Calculated properties

Formula; Space group; System; Functional; Result
X2-yttrium oxyorthosilicate; C2/c; N_O center; the study of a defect (r2SCAN, against HSE06's band edges); defect formation energy E_f (E_F at midgap, most favorable chemical potentials) 1.60 eV
BeCdGe2As4; I-4; Na_i center; the study of a defect (r2SCAN, against HSE06's band edges); "defect formation energy E_f (E_F at midgap, most favorable chemical potentials) 1.56 eV; midgap interstitial formation energy E_form relative to the elemental phase 0.50 eV"